Computed values

1. LiI in P4/nmm, temperature: 300, bands: hse06, carriers: holes, doping: 19: AMSET (r2SCAN's bands fitted to HSE06's, with spin-orbit coupling) Fröhlich scattering fraction for holes in the impurity-free crystal at 300 K 96 %, hole POP scattering rate at 300 K (undoped crystal) 105.0 per ps, hole conductivity σp from AMSET (10¹⁹ holes/cm³, 300 K) 27 S/cm, p-type Seebeck coefficient S (10¹⁹ cm⁻³, 300 K, AMSET) 241 uV/K